Simulation summary

Q: What does PBEsol give for orthorhombic Ag₃NbS₂Te₂ (Cmm2)?
A: The energy of formation is -0.35 eV per atom.

Q: What does LDA give for tetragonal LiRh₂NiC (P4/mmm)?
A: The energy of formation is -0.04 eV per atom.

Task: estimate the LDA result for monoclinic SnTeS₄ (P2/m).
Answer: energy of formation -0.27 eV per atom

Task: estimate the PBEsol result for triclinic CdGaAlSSe₃ (P1).
Answer: energy of formation -0.72 eV per atom

Task: estimate the r2SCAN result for orthorhombic ScInZr₂O₄ (Cmmm).
Answer: energy of formation -2.41 eV per atom

Task: estimate the vdW-DF2 result for CsKRb2Mg4Sb4 (I4mm).
Answer: energy of formation -0.64 eV per atom

Task: estimate the PET-OMat-S (machine-learned potential) result for In2GaPAs2 (P3m1).
Answer: energy of formation -0.25 eV per atom

Task: estimate the PET-OMAD-S (machine-learned potential) result for orthorhombic MoV₂TaC₄ (Pmm2).
Answer: energy of formation -0.40 eV per atom